Calculated properties

Task: estimate the r2SCAN result for Li3Nb3Fe2OsSn3 (Imm2, orthorhombic) (remark: doubtful).
Answer: harmonic mean of the directional hole effective masses 0.755 m_0

Q: What does vdW-DF2 give for Li4CaN2 (I41/amd, tetragonal)?
A: The harmonic mean of the directional hole effective masses is 3.086 m_0.